When an O atom (bonded to 1 In and 3 Zn; 2.57 Å from the defect) at an O vacancy holding one H (charge +1; as H on metal; the missing O was bonded to 1 In and 3 Zn; nearest metals Zn at 1.9 Å, Zn at 2.0 Å, In at 2.4 Å, Zn at 2.8 Å and Zn at 3.1 Å) in amorphous ternary oxide containing indium and zinc in a mole ratio of 1 to 5 is calculated with HSE06 on r²SCAN geometries (remark: such values missed their lab check; a learned potential made the glass; the sign means little, as η is near 1), the quadrupole coupling C_Q of ¹⁷O is -2.66 MHz.
When the reaction [C2H6N]* + MoCl5 → Cl* + [C2H6N]MoCl4 at a full inhibitor layer of (dimethylamino)trimethylsilane (bound by SiMe3(NMe2) → SiC3H9* + C2H6N*; 0.7 per nm²) on dried a-SiO2 substrate with strained Si exposed at the surface and free OH at 1.4 groups/nm² (1.45 nm² surface unit cell, gas-phase pressure of 10 Pa) is calculated with transition-state theory on optB88-vdW//r²SCAN+rVV10 (remark: not checked against measurements; one patch of a glass that a learned potential made; the slab has a lower form; with estimated vibrations), the log10 of the net rate per site in s⁻¹, ignoring competing reactions (250 °C) is -7.6, the log10 of the net rate per site in s⁻¹, ignoring competing reactions (400 °C) is -6.1 and the log10 of the net rate per site in s⁻¹, ignoring competing reactions (550 °C) is -5.2.
When the reaction N-H* + Mo(NtBu)2(NMe2)2 → N-Mo(NtBu)(NHtBu)(NMe2)2* (Mo(NtBu)2(NMe2)2 = bis(tert-butylimido)bis(dimethylamido)molybdenum) on AlN(0001) surface terminated by NH2 on three quarters of the top Al and by NH3 on the remaining quarter (1.00 nm² supercell) is calculated with HSE06-D3(BJ)//r²SCAN+rVV10 (remark: not checked against measurements; the polar slab has an unscreened field), the reaction energy (from the separated reactants to the adsorbed products, with the surface annealed) is 0.77 eV.
We ran r²SCAN+rVV10 on a free-standing HfO2 slab (parent phase: monoclinic P21/c, orientation: (110), cation layers: 8) (NH-for-O exchange at a coverage of 3 per 38 Å² on each surface) (remark: not checked against measurements) and found that its effective coordination number in cation layer 1 (counted from the surface, mean of both faces) is 5.3, its effective coordination number in cation layer 2 (counted from the surface, mean of both faces) is 6.4, its effective coordination number in cation layer 3 (counted from the surface, mean of both faces) is 6.8 and its effective coordination number in cation layer 4 (counted from the surface, mean of both faces) is 6.7.
We ran ωB97M-V//r²SCAN+rVV10 on the reaction NH2* + CF3C2H4SH → C3H4F3S* + NH3 on amorphous Si3N4 surface with 4.3 NH2 nm⁻² and 4.3 NH nm⁻² (1.16 nm² supercell) (remark: not checked against measurements; its edge-sharing tetrahedra may be unusually reactive; one patch of a glass that a learned potential made; the slab has a lower form) and found that its reaction energy (from the separated reactants to the adsorbed products) is -0.90 eV, its reaction energy (from the separated reactants to the separated products) is -0.36 eV and its desorption energy of the gaseous product is 0.54 eV.
When the gas-phase dissociative ionization e⁻ + GaMe2(SH) → GaMe2⁺ + SH + 2 e⁻ is calculated with CCSD(T)//ωB97X-D3(BJ) (remark: not checked against measurements), the thermochemical threshold energy at 0 K is 9.81 eV.
We ran r²SCAN+rVV10 with spin–orbit coupling on Cl on Se's site in free-standing monolayer 1T-PtSe2 (remark: such values missed their lab check) and found that its transition level above valence band (+1/0) is 0.54 eV, its transition level below conduction band (+1/0) is 0.86 eV, its transition level relative to the vacuum level (+1/0) is -5.21 eV, its transition level above valence band (0/-1) is 1.47 eV, its transition level below conduction band (0/-1) is -0.07 eV and its transition level relative to the vacuum level (0/-1) is -4.28 eV.
We ran r2SCAN on H interstitial near the amorphous HfO2/amorphous InGa3Zn2O8 interface (on the a-InGa3Zn2O8 side, 4.9 Å from interface 1, bonds: 1 O at charge +1, 1 Ga and 1 Zn at charge -1) (remark: one site in one model; one charge is only metastable; its depth differs with its charge; the same calculation in HSE06 missed its lab check) and found that its transition level above valence band of amorphous InGa3Zn2O8 (+1/-1) is 2.81 eV.
We ran HSE06 on the Au–Te complex (Au(Si)–Te(Si)) in c-Si (spin magnetic moments of 2 and 1 μB in charge states +1 and 0, respectively) (remark: the spin is unsure; such barriers missed their lab check, and real ones can be far lower) and found that its Marcus capture barrier (electron capture at charge +1) is 0.42 eV and its Marcus capture barrier (hole capture at charge 0) is 0.14 eV.
We ran r²SCAN on HSE06 geometries on P incorporated on the Al sublattice in sapphire (Al2O3) (charge -1, spin 1/2, about C3 symmetry, nucleus: Al with 6 O at 1.79 to 2.06 Å, 2.96 Å from the atom with the most spin, mean of 3 alike) and found that its quadrupole coupling eQVzz/h of ²⁷Al is -3.54 MHz and its net spin on the atom (in its Voronoi cell) is 0.001 electrons.
When the gas-phase dissociative ionization e⁻ + HfCl(NH3) → HfCl⁺ + NH3 + 2 e⁻ is calculated with CCSD(T)//ωB97X-D3(BJ) (remark: not checked against measurements), the thermochemical threshold energy at 0 K is 8.12 eV.
When the ligand transfer F* + SiCl4 → Cl* + SiFCl3, which hands Cl to the added Al atom (originally bonded to 5 F) on alpha-AlF3 (01-12) slab with one surplus AlF3 formula unit on the surface (1.92 nm² surface cell) is calculated with HSE06-D3(BJ)//r²SCAN+rVV10 (remark: r2SCAN+rVV10 missed its lab check on barriers; a higher saddle may lie on the way; the barrier may be largely the molecule's release from another site), the activation barrier (from the adsorbed state) is 1.29 eV, the transition-state energy (relative to the separated reactants) is 0.62 eV and the reverse barrier (from the adsorbed products) is 1.04 eV.
We ran PBEsol on HSE06 geometries on the Ge–N complex (Ge(In)–N(O)) in bixbyite In2O3 (charge +1, spin 1/2, on the In site with 6 O at a mean 2.18 Å, about C1 symmetry, nucleus: In with 5 O at 2.10 to 2.26 Å and 1 N at 2.50 Å, 2.5 Å from the atom with the most spin) (remark: this charge is never the stable one) and found that its quadrupole coupling eQVzz/h of ¹¹⁵In is -169 MHz and its net spin on the atom (in its Voronoi cell) is 0.014 electrons.
We ran ωB97M-V//ωB97X-D3(BJ) on the gas-phase dissociation MoBr(CO)4⁻ → Mo(CO)4 + Br⁻ (remark: not checked against measurements) and found that its dissociation energy at 0 K is 2.71 eV.
We ran ωB97M-V//ωB97X-D3(BJ) on gaseous Ga(NCO) (name: (isocyanato)gallium) and found that its change in the cation's energy on relaxing from the neutral's geometry is -0.61 eV and its change in the anion's energy on relaxing from the neutral's geometry is -0.12 eV.
When Rh at a substitutional site in diamond (C) (net charge +1 e) is calculated with PBEsol (remark: from a small supercell, whose images affect the defect strongly), the distance from Rh to C (the 4 nearest C) is 1.82 Å and the stretching force constant between Rh and C (the 4 nearest C) is 29.3 eV/Å².
We ran HSE06 on B incorporated on the O sublattice in cubic SrTiO3 and found that its distance from the B atom to its nearest neighbour, O (charge +5) is 1.36 Å and its displacement of the B atom from the lattice site (charge +5) is 2.57 Å.
We ran harmonic transition-state theory on r²SCAN+rVV10//rev-vdW-DF2 on MoO(OH)Cl2* → MoO2Cl2* + H* on Mo(110) (remark: the same calculation in rev-vdW-DF2 missed its lab check on barriers) and found that its log10 of the forward rate constant in s⁻¹ (200 °C) is 8.9, its log10 of the forward rate constant in s⁻¹ (300 °C) is 9.6, its log10 of the forward rate constant in s⁻¹ (400 °C) is 10.2 and its log10 of the backward rate constant in s⁻¹ (300 °C, per site at unit coverages) is -0.6.
When InH(OH)2⁺(g) dissociating from its rearranged geometry to In(OH)2(g) and H⁺(g) is calculated with ωB97M-V//ωB97X-D3(BJ) (remark: not checked against measurements), the dissociation energy at 0 K is 8.92 eV.
When an O atom (neighbours Ga at 1.86 Å (which has 4 O), Zn at 2.03 Å (5 O), Zn at 2.05 Å (4 O), In at 2.21 Å (5 O); 2.35 Å from the defect) at interstitial H (charge -1; as H on metal; nearest metals Zn at 1.7 Å, In at 1.8 Å, Zn at 2.8 Å, In at 2.8 Å and Ga at 2.9 Å) in amorphous InGaZnO4 is calculated with LAK ΔSCF on r²SCAN geometries (remark: not checked against measurements; a learned potential made the glass; usually not the lowest form at this charge; without the cell's charged background, about 0.2 eV higher per unit of positive charge), the core-level O 1s binding-energy shift (relative to its element's mean in the defect-free film) is 0.17 eV.
We ran r²SCAN+rVV10 on pyridine adsorbed on bare GaAs(110) (0.74 intact molecules per nm²) and found that its deformation energy of the surface is 0.20 eV, its deformation energy of the adsorbate is 0.02 eV, its interaction energy of the deformed adsorbate and surface is -1.61 eV and its nonlocal dispersion term of the adsorption energy is -0.32 eV.
We ran rev-vdW-DF2 on the reaction Co(acac)2(g) + 2 SiH4(g) → CoSi2(s) + 3 C2H2(g) + 4 CO(g) + 8 H2(g) (acac: acetylacetonate) (remark: this method missed its lab check, putting depositions too far uphill) and found that its electronic reaction energy is 11.34 eV, its reaction free energy with each gas at 1 bar (200 °C) is 1.87 eV, its reaction free energy with each gas at 1 bar (300 °C) is 0.21 eV and its reaction free energy with each gas at 1 bar (400 °C) is -1.47 eV.
We ran DD-PBE0 on HSE06 geometries on a vacant O site in HfSiO4 (No. 141) (charge -1, spin 1/2, about Cs symmetry, nucleus: O with 1 Si at 1.59 Å and 2 Hf at 2.02 to 2.76 Å, 2.76 Å from the atom with the most spin) (remark: this charge is never the stable one) and found that its isotropic ¹⁷O hyperfine coupling a is -13.1 MHz, its axial ¹⁷O hyperfine coupling b (A∥ = a + 2b) is -1.72 MHz, its quadrupole coupling eQVzz/h of ¹⁷O is -3.38 MHz and its net spin on the atom (in its Voronoi cell) is 0.017 electrons.
We ran optB88-vdW//rev-vdW-DF2 on the reaction Ir(acac)(CO)2* + H* → Ir(CO)2* + Hacac* on Ir(211) (Hacac: acetylacetone (enol), acac: acetylacetonate) (remark: this method puts whole depositions too far uphill) and found that its reaction energy (each species adsorbed separately) is -0.05 eV.